r2SCAN+rVV10 on rescaled r2SCAN geometries run on titanium monoaluminide [P4/mmm], bound P–vacancy pair, with the vacancy on the Ti site,, P coordination: 7 Ti + 5 Al, one Al atom shifted from Al site to Ti site (remark: not checked against measurements; run without spin, though r2SCAN would give the crystal moments) finished: binding energy of interstitial phosphorus to the vacancy excluding ZPE (positive for attraction) = 3.49 eV, energy released when the vacancy captures an interstitial P atom (positive if exothermic, with r²SCAN zero-point correction) = 3.54 eV
PBEsol on rescaled r2SCAN geometries run on nickel monoaluminide [Pm3̄m], bound P–vacancy pair, with the vacancy on the Al site,, P with 8 Ni and 6 Al neighbors (remark: not checked against measurements; the lone vacancy reconstructs, with one Ni atom moved from its own site to a site of Al) finished: binding energy of interstitial phosphorus to the vacancy excluding ZPE (positive for attraction) = 5.25 eV, energy released when the vacancy captures an interstitial P atom (positive if exothermic, with r²SCAN zero-point correction) = 5.28 eV
r2SCAN+rVV10 on rescaled r2SCAN geometries run on scandium trialuminide [Pm3̄m], bound P–vacancy pair, with the vacancy on the Sc site,, P with 8 Al and 1 Sc neighbors (remark: not checked against measurements) finished: binding energy of interstitial phosphorus to the vacancy excluding ZPE (positive for attraction) = 1.39 eV, energy released when the vacancy captures an interstitial P atom (positive if exothermic, with r²SCAN zero-point correction) = 1.39 eV
PBEsol on rescaled r2SCAN geometries run on IrAl intermetallic [Pm3̄m], bound P–vacancy pair, with the vacancy on the Al site,, P with 8 Ir and 6 Al neighbors (remark: not checked against measurements; the real crystal is probably full of vacancies, unlike this ideal one; the small cell strains the interstitial, raising its energy) finished: binding energy of interstitial phosphorus to the vacancy excluding ZPE (positive for attraction) = 4.81 eV, energy released when the vacancy captures an interstitial P atom (positive if exothermic, with r²SCAN zero-point correction) = 4.86 eV